Calculated properties

## AlB2-type NbB₂ (space group P6/mmm)
LDA+SOC results
density of states within about 0.2 eV of the Fermi level: 0.330 states/eV per atom
mean Fermi velocity: 8.325 10⁵ m/s